Calculated properties

We ran r²SCAN on Se substituting for N (site 7 of 8) in GeSi5N8 (space group Pm) (1 in 16) and found that its lattice constant a is 7.970 Å, its lattice constant b is 2.959 Å, its lattice constant c is 7.679 Å, its mean distance from the doped site to its 3 nearest neighbours is 2.290 Å and its change in volume per atom is 5.513 %.